* wurtzite copper monochloride(11-20) surface [P6_3mc, #186], d_slab = 7.4 Å: GGA-PBEsol ⟨d_NN⟩ 2.234 Å, film thickness (nucleus to nucleus) 5.528 Å, minimum atomic pair distance r_min 2.224 Å
* KAlTi2O6 [Amm2], (110) surface, 4.3 Å film: GGA-PBEsol ⟨d_NN⟩ 1.836 Å, film thickness (nucleus to nucleus) 3.423 Å, minimum atomic pair distance r_min 1.676 Å
* orthorhombic lanthanum scandium oxide(001) surface [Pnma, #62], d_slab = 11.4 Å: GGA-PBE ⟨d_NN⟩ 2.137 Å, film thickness (nucleus to nucleus) 10.23 Å, minimum atomic pair distance r_min 1.985 Å
* As2CaNi2(100) surface [I4/mmm, #139], d_slab = 8.2 Å: GGA-PBE ⟨d_NN⟩ 2.447 Å, film thickness (nucleus to nucleus) 6.678 Å, minimum atomic pair distance r_min 2.309 Å
* Ga3As2Sb [Imm2], (010) surface, 18.5 Å film: GGA-PBEsol ⟨d_NN⟩ 2.482 Å, film thickness (nucleus to nucleus) 16.96 Å, minimum atomic pair distance r_min 2.452 Å
* InSb [Pmmn], (010) surface, 9.1 Å film: GGA-PBE ⟨d_NN⟩ 3.045 Å, film thickness (nucleus to nucleus) 6.121 Å, minimum atomic pair distance r_min 3.029 Å
* anhydrite (CaSO4) [Cmcm], (100) surface, 10.5 Å film: r²SCAN ⟨d_NN⟩ 1.620 Å, film thickness (nucleus to nucleus) 9.307 Å, minimum atomic pair distance r_min 1.452 Å
* Ni3Sn4(110) surface [C2/m, #12], d_slab = 7.7 Å: GGA-PBE ⟨d_NN⟩ 2.558 Å, film thickness (nucleus to nucleus) 7.010 Å, minimum atomic pair distance r_min 2.520 Å
* Se8TiWZr2 [C2/m, #12], ultrathin sheet, N = 2 layers: rev-vdW-DF2 ⟨d_NN⟩ 2.590 Å, thickness between the outermost atoms 9.449 Å, mean interlayer spacing ⟨d⟩ 6.147 Å
* alpha-quartz germanium(IV) oxide(0001) surface, d_slab = 7.5 Å: LDA ⟨d_NN⟩ 1.744 Å, film thickness (nucleus to nucleus) 5.491 Å, minimum atomic pair distance r_min 1.714 Å
* MnZn3(0001) surface [P6_3/mmc, #194], d_slab = 8.7 Å: GGA-PBE ⟨d_NN⟩ 2.672 Å, film thickness (nucleus to nucleus) 6.747 Å, minimum atomic pair distance r_min 2.656 Å
* hexagonal close-packed elemental rhodium(11-20) surface, d_slab = 8.2 Å: GGA-PBE ⟨d_NN⟩ 2.592 Å, film thickness (nucleus to nucleus) 6.527 Å, minimum atomic pair distance r_min 2.571 Å
* Au2Nb3(001) surface [I4/mmm, #139], d_slab = 15.1 Å: GGA-PBEsol ⟨d_NN⟩ 2.817 Å, film thickness (nucleus to nucleus) 13.58 Å, minimum atomic pair distance r_min 2.807 Å
* LaCuGe [P63/mmc], (11-20) surface, 4.3 Å film: GGA-PBEsol ⟨d_NN⟩ 2.564 Å, film thickness (nucleus to nucleus) 2.117 Å, minimum atomic pair distance r_min 2.383 Å
* MoPt2-type Pt2V(010) surface, d_slab = 9.4 Å: GGA-PBEsol ⟨d_NN⟩ 2.623 Å, film thickness (nucleus to nucleus) 7.560 Å, minimum atomic pair distance r_min 2.576 Å
* chalcopyrite copper aluminium ditelluride(110) surface, d_slab = 4.3 Å: GGA-PBE ⟨d_NN⟩ 2.559 Å, film thickness (nucleus to nucleus) 3.163 Å, minimum atomic pair distance r_min 2.516 Å